{"formula": "Ca2ScBiO6", "sg": "Fm-3m", "xc": "AK13", "average high-frequency dielectric constant": 4.136, "zero-frequency electronic refractive index (directional average)": 2.034, "refractive index difference n_e − n_o": 0.000}
{"formula": "RbAlAsH", "sg": "P63mc", "xc": "DFT (PBEsol)", "static k value": 9.0}
{"formula": "Be2Ge2P3Bi", "sg": "C2", "xc": "hybrid DFT (HSE06)", "formation enthalpy [eV per atom]": -0.13}
{"formula": "Ti4NbW3Cu4", "sg": "P-1", "xc": "hybrid DFT (HSE06)", "DOS near E_F (about ±0.4 eV) [states/eV per atom]": 0.505}
{"formula": "In4Al2SbAs5", "sg": "P3m1", "xc": "DFT (PBEsol)", "isotropic shear modulus μ (Hill approximation) [GPa]": 26.16, "isotropic Young's modulus in the Voigt–Reuss–Hill (VRH) scheme [GPa]": 68.00, "C11 [GPa]": 91.84, "C12 [GPa]": 41.35, "C13 [GPa]": 32.50, "C33 [GPa]": 113.7}
{"formula": "Se", "sg": "R-3m", "experimental value": "Se (phase not stated): density 4.79 g/cm³ (one of several solid forms)", "xc": "r²SCAN+D3(BJ)", "density ρ [g/cm3]": 5.094, "average nearest-neighbor distance [angstrom]": 2.158, "unit-cell parameter a [angstrom]": 3.419, "c [angstrom]": 15.26, "average distance from the Se site to its first coordination shell [angstrom]": 2.158}
{"formula": "Pt5Al3", "sg": "Pbam", "xc": "DFT (r2SCAN)", "bulk modulus B_0 [GPa]": 221}
{"formula": "Ti3Pd5", "sg": "P4/mmm", "case": "at p = 20 GPa", "xc": "vdW-DF3-opt1", "mean atomic volume [Å3/atom]": 13.9}
{"formula": "Mo3S5Se", "sg": "P3m1", "xc": "GFN1-xTB (tight binding)", "remark": "doubtful: it relaxed to a cell whose proportions differ from the given one's by over 8%; without LO-TO splitting", "highest optical phonon frequency at Γ [cm-1]": 400}
{"formula": "Ca2MnBr6", "sg": "R-3", "xc": "r²SCAN+rVV10", "remark": "doubtful", "direction-averaged hole mass m_h (harmonic mean) [m₀]": 4.672}
{"formula": "ZnNbF6", "sg": "Fm-3m", "case": "biaxially strained by -1% in the (001) plane", "xc": "DFT (r2SCAN)", "strain energy [meV atom⁻¹]": 2.693, "average in-plane stress (tensile positive) [GPa]": -2.425}
{"formula": "Ag3TlZrS4", "sg": "P-43m", "xc": "rMGGAC", "CBM effective mass [m₀]": 0.69}
{"formula": "Ca2PdAu3In2", "sg": "P3m1", "xc": "PBEsol+SOC", "DOS near E_F (about ±0.2 eV) [states/eV per atom]": 0.477}
{"formula": "YAgCuSn", "sg": "F-43m", "xc": "WC", "calculated bandgap energy [eV]": 0.00}
{"formula": "Cs2KRbSe6", "sg": "Cm", "xc": "DFT (PBEsol)", "bulk modulus B_0 [GPa]": 15}
{"formula": "TiFe2Al", "sg": "P4/mmm", "case": "(100) in-plane biaxial strain of -2.25%, no out-of-plane cell relaxation", "experimental value": "unstrained TiFe2Al (phase not stated): saturation moment per atom 0.0275 μB (4.2 K)", "xc": "PBEsol+SOC", "net spin moment [Bohr magnetons per atom]": 0.10}
{"formula": "C51H33Cl3O4S4", "sg": "P1", "case": "at 2 GPa", "xc": "evGW0@r²SCAN", "calculated smallest direct gap [eV]": 4.828}
{"formula": "Sn9Si2C", "sg": "P3m1", "case": "uniaxial strain ∥ [1-100]: -0.8%", "xc": "optB86b-vdW", "DOS near E_F (about ±0.4 eV) [states/eV per atom]": 0.222}
{"formula": "Li7Mg5Ni4Ag2", "sg": "Cm", "xc": "DFT (PBEsol)", "DOS near E_F (about ±0.4 eV) [states/eV per atom]": 0.415}
{"formula": "CaBi2TiO6", "sg": "R3", "case": "at 16 GPa", "xc": "TPSSh", "calculated smallest direct gap [eV]": 3.558}
{"formula": "Cd2SnO4", "sg": "Fddd", "xc": "MACE-MPA-0 (machine-learned potential)", "remark": "without LO-TO splitting", "highest optical phonon frequency at Γ [cm-1]": 638}
{"formula": "SnSbF5", "sg": "P1", "case": "at the lattice parameters of GeSbF5", "xc": "hybrid DFT (HSE06)", "calculated bandgap energy [eV]": 5.08}
{"formula": "BaCu3O4", "sg": "Cmmm", "case": "uniaxial strain ∥ [001]: +2.25%", "xc": "DFT (PBEsol)", "DOS near E_F (about ±0.2 eV) [states/eV per atom]": 0.337, "degree of spin polarisation around E_F [%]": 1.37, "axial stress under uniaxial loading (tensile positive) [GPa]": 1.312}
{"formula": "sulvanite Cu3VS4", "sg": "P-43m", "xc": "revTPSS", "formation enthalpy [eV per atom]": -0.50}
{"formula": "Mg2AgAl", "sg": "P63/mmc", "xc": "SevenNet-l3i5 (machine-learned potential)", "formation enthalpy [eV per atom]": -0.08}
{"formula": "Ge5STe4", "sg": "R-3m", "xc": "DFT (PBEsol)", "remark": "doubtful: the gap is so narrow that the bands may be crossed or inverted", "calculated bandgap energy [eV]": 0.09}
{"formula": "HfMnIrGe", "sg": "F-43m", "xc": "HISS", "calculated bandgap energy [eV]": 1.47}
{"formula": "Cs2HfF4Br2", "sg": "C2/m", "case": "(001) in-plane biaxial strain of +3%, no out-of-plane cell relaxation", "xc": "DFT-LDA", "calculated bandgap energy [eV]": 4.58}
{"formula": "Y4IrSe3", "sg": "Cmmm", "xc": "DFT (PBEsol)", "formation enthalpy [eV per atom]": -1.56}
{"formula": "Ca3Ga3Si2SbO14", "sg": "P321", "case": "+1.5% biaxial strain in the (0001) plane", "xc": "hybrid DFT (HSE06)", "CBM effective mass [m₀]": 0.44}
{"formula": "Au2InSn", "sg": "Pm", "case": "ordered Pm structure with 0% unlike-atom pairs", "xc": "PET-OMat-S (machine-learned potential)", "relative energy E_rel (reference: R3m ordering) [meV atom⁻¹]": 6.975}
{"formula": "BaCaSeTe", "sg": "R3m", "xc": "DFT (PBEsol)", "mean atomic volume [Å3/atom]": 33.2}